At the DFT (r2SCAN) level, GeS2 in P63/mmc, #194 shows a density of states within about 0.2 eV of the Fermi energy of 0.328 states/eV per atom.

According to DFT (PBE), β-brass (CuZn) in Pm-3m (-2.4% biaxial strain in the (110) plane) has a density of states within about 0.2 eV of the Fermi energy of 0.248 states/eV per atom, a mean magnitude of the group velocity on the Fermi surface of 13.02 10⁵ m/s, a strain-induced change in total energy of 10.82 meV per atom and an average in-plane stress (tensile positive) of -6.063 GPa.

According to DFT (PBEsol), MgCu2O3 in P3m1, #156 (P = 16 GPa) has a density of states within about 0.2 eV of the Fermi energy of 0.763 states/eV per atom.

According to DFT (PBEsol), Nb2TiVSi4 in Pmm2, #25 (+2.4% uniaxial strain parallel to [100]) has a density of states within about 0.2 eV of the Fermi energy of 0.539 states/eV per atom, a strain-induced change in total energy of 1.553 meV per atom and a uniaxial stress (tension positive) of 0.631 GPa.

According to revTPSS, SrGeN2 in P4/nmm, #129 (remark: doubtful) has a density of states within about 0.2 eV of the Fermi energy of 0.162 states/eV per atom.

According to DFT (PBEsol), L12 TiZn3 (-1% uniaxial strain parallel to [110]) has a density of states within about 0.2 eV of the Fermi energy of 0.754 states/eV per atom, a mean magnitude of the group velocity on the Fermi surface of 3.561 10⁵ m/s, a strain-induced change in total energy of 0.408 meV per atom and a uniaxial stress (tension positive) of -0.876 GPa.

At the DFT (r2SCAN) level, HfZr2Nb2N5 in R3m, #160 shows a density of states within about 0.2 eV of the Fermi energy of 0.340 states/eV per atom.

At the optB86b-vdW level, TiNbN2 in P4/mmm (-0.8% biaxial strain in the (001) plane) shows a density of states within about 0.2 eV of the Fermi energy of 0.467 states/eV per atom, a mean magnitude of the group velocity on the Fermi surface of 7.707 10⁵ m/s, a strain-induced change in total energy of 3.165 meV per atom and an average in-plane stress (tensile positive) of -5.848 GPa.